amorphous SiO2 with 4.1 OH per nm², band of the Si-O stretch of O bonded to Ru and Si (the higher in wavenumber of 2 such; one mode per cell) at the reacting site after the step O-H* + O-Ru(EtCp)* → (O)2Ru* + EtCpH (earlier: Ru(EtCp)(dmpd) binds at O-H and loses dmpd as Hdmpd; dmpd = 2,4-dimethylpentadienyl), 1.5 nm² cell by r2SCAN+rVV10 (remark: one small patch, and a learned potential made the glass; the product may have lower forms) => mean length of the stretching bonds 1.601 Å, Cartesian force constant between the bond's two atoms (along the bond) 28.5 eV/Å², share of the named motion in the band 70 %